Task: estimate the DFT (PBEsol) result for the Hf2Zr5B4N4 (10-17) surface (R-3m).
Answer: surface energy 2.5 J m-2

Task: estimate the r2SCAN meta-GGA result for ZnAl2SiN4 (I-4).
Answer: theoretical Eg^dir 4.12 eV

Q: What does r2SCAN meta-GGA give for CuGaSi2P4 (I-42m)?
A: The E_f is -0.3 eV/atom.

Q: What does the study of adsorption in HSE06 (starting from r²SCAN's structures) give for the Ba2C3 (001) surface (C2/m) (slab: large)?
A: The O adsorption energy (HSE06) is 0.17 eV, the S adsorption energy (HSE06) is -1.67 eV and the HSE06 adsorption energy of O relative to that of S is 1.84 eV.